DFT results

GGA-PBEsol run on Cd₃Mg₃SSe₅ (space group Cm, No. 8), Li substituting for Mg (site 2 of 3), 1/9 substitution finished: calculated widest gap near the Fermi level = 1.532 eV, calculated gap between filled and empty levels = 0.000 eV
GGA-PBEsol run on La3Cu4Zn7 (space group C2/m), neutral Cu vacancy (9-fold site), 28-atom cell (remark: doubtful: it relaxed to a cell whose proportions differ from the given one's by over 8%) finished: density of states within about 0.4 eV of the Fermi level = 0.592 states/eV per atom
LDA run on Ni₅Sn (space group R32, No. 155) (remark: doubtful: the run may have ended in a false, metastable or unconverged electronic or spin state) finished: spin polarisation near the Fermi level = -1.51 %, largest spin moment on one atom = 0.023 μB
HSE run on Hg₂STe₂Zn (space group Cm, No. 8), neutral Hg vacancy (site 1 of 4), vs. pure elements, 36 atoms/cell (remark: doubtful: it includes the strain energy of another functional's geometry) finished: formation energy = 1.19 eV
HSE run on AlO₆TaTi (space group P4₂nm, No. 102) finished: volume = 10.3 Å³ per atom
DD-r2SCANH run on Ba₆HfO₈ (space group Fm3̄m, No. 225), neutral native O interstitial, supercell size: 30 atoms finished: calculated widest gap near the Fermi level = 4.924 eV, calculated gap between filled and empty levels = 4.924 eV
TASK run on Al6AsP5 (space group R3) finished: onset of strong absorption (10 per μm) = 4.461 eV, reflectance at 589 nm = 20.78 %, refractive index at 589 nm = 2.675, extinction coefficient at 589 nm = 0.000, extinction coefficient at 193 nm = 3.076
HSE run on (001)-oriented BiZr surface (space group P2₁3, No. 198), t_film = 5.8 Å (remark: doubtful: it includes the strain energy of another functional's geometry) finished: surface energy = 0.47 J/m²
rigid-ion Morse (force field) run on ilmenite-type O₃SnZn finished: volume = 11.2 Å³ per atom
r²SCAN run on GaInPSb (space group I2₁2₁2₁, No. 24), S substituting for P, 1/8 substitution finished: lattice constant a = 6.018 Å, lattice constant b = 6.046 Å, lattice constant c = 12.02 Å, mean distance from the doped site to its 4 nearest neighbours = 2.575 Å, change in volume per atom = 1.144 %
SevenNet-l3i5+D3(BJ) (machine-learned potential) run on Rb2PdSe2 (space group Immm) finished: shear modulus (Hill average) = 13.17 GPa, Young's modulus (Hill average) = 34.43 GPa, Poisson's ratio (Hill average) = 0.307, longitudinal speed of sound in a polycrystal = 3.075 km/s, transverse speed of sound in a polycrystal = 1.623 km/s, elastic Debye temperature = 176.0 K
SevenNet-0 (machine-learned potential) run on Ga₄Pt₁₃Y₆ (space group Im3̄m, No. 229), Au substituting for Pt (next to 6 Y), 1/26 substitution finished: substitution energy = 0.34 eV
LDA run on Se₆Sn₂Ta (space group C2/m, No. 12), 2D form, 2-layer slab finished: work function = 5.44 eV
PBEsol+D3(BJ) run on Ag2ZnSiS4 (space group Pc), Hg substituting for Zn, 1 in 4 (remark: doubtful: it includes the strain energy of another functional's geometry) finished: substitution energy = 1.03 eV
r²SCAN run on Ba2Mg3Al (space group R-3m), neutral Ba-on-Mg antisite, 24-atom cell finished: mean outward shift of the defect site's first shell of neighbours = 0.237 Å, largest shift of a host atom = 0.348 Å
GGA-PBEsol run on (112̄0)-oriented CdCl₆SbTl surface (space group P312, No. 149), t_film = 6.8 Å finished: electron affinity = 3.53 eV